{"compound": "TiZnIn", "space_group": "P63/mmc", "method": "DFT (LDA)", "lowest optical phonon frequency at Γ (imaginary shown as negative) [cm⁻¹]": 47.83}
{"compound": "MgHfPtZn", "space_group": "P42/mmc", "method": "DFT-PBEsol", "lowest optical phonon frequency at Γ (imaginary shown as negative) [cm⁻¹]": 44.65}
{"compound": "B5N2PAs2", "space_group": "R3m", "method": "MACE-MPA-0 (machine-learned potential)", "lowest optical phonon frequency at Γ (imaginary shown as negative) [cm⁻¹]": 99.69}
{"compound": "Ba3ZnP2O", "space_group": "P4/mmm", "method": "DFT-PBEsol", "lowest optical phonon frequency at Γ (imaginary shown as negative) [cm⁻¹]": -127.1}
{"compound": "Ga2AlAs3", "space_group": "I-4m2", "system": "biaxial ε_∥ = -1.2%, (001) plane", "method": "PET-OMat-S (machine-learned potential)", "lowest optical phonon frequency at Γ (imaginary shown as negative) [cm⁻¹]": 71.30}
{"compound": "C4H4AlI3N2", "space_group": "P-1", "method": "PET-MAD-S 1.6+D3(BJ) (machine-learned potential)", "lowest optical phonon frequency at Γ (imaginary shown as negative) [cm⁻¹]": 15.23}
{"compound": "Ag3TaSeTe3", "space_group": "R3m", "method": "DFT-PBEsol", "lowest optical phonon frequency at Γ (imaginary shown as negative) [cm⁻¹]": 32.13}
{"compound": "CuIn4", "space_group": "Im-3m", "method": "PET-OMat-S (machine-learned potential)", "lowest optical phonon frequency at Γ (imaginary shown as negative) [cm⁻¹]": -36.68}